OFR2 predicts that NbSi in Pm3̄m, #221 (remark: doubtful: it includes the strain energy of another functional's geometry) has a total energy with respect to the Cmcm structure of 405.5 meV atom⁻¹. HSE06 gives FeB-type HfSi in Pnma (remark: doubtful: it includes the strain energy of another functional's geometry) a total energy with respect to the Cmcm structure of -7.67 meV atom⁻¹.